Calculated properties

- TiGeO4 in Pmmm, #47, F dopant on an O site (F_O) (next to 1 Ge and 2 Ti), substituted fraction x = 1/24: r²SCAN+rVV10 net magnetic moment of the simulation cell (spin only) 1 μ_B, largest single-site spin moment (m_max) 0.391 μ_B
- Ba4CoTaO8 in Cmmm, K substituting for Ba (site 2 of 2), 1 in 12: HSE06 (remark: doubtful: the run may have ended in a false, metastable or unconverged electronic or spin state) net magnetic moment of the simulation cell (spin only) 9 μ_B, largest single-site spin moment (m_max) 3.118 μ_B
- HgGaTeI, Cd substituting for Ga in a sheet, 1 in 9: r²SCAN+rVV10 net magnetic moment of the simulation cell (spin only) 1 μ_B, largest single-site spin moment (m_max) 0.151 μ_B
- half-Heusler TiPtGe in F-43m, Gd substituting for Ti, 1 in 8: PBEsol+U (remark: doubtful) net magnetic moment of the simulation cell (spin only) 7.634 μ_B, largest single-site spin moment (m_max) 6.926 μ_B